DFT results

## CaY2S3 (P-3m1)
r²SCAN results
photon-energy span of the optically clear window above the lowest-lying plasmon mode: 1.24 eV
bandwidth of hyperbolic dispersion: 0.69 eV
C*ab: 51
perceptual lightness L*: 81
colour coordinate a*: -1
b*: 51

## BaIn2Ga2 (I4/mmm)
isotropic Eliashberg theory in PBEsol results
Tc (isotropic Migdal–Eliashberg): 0.0 K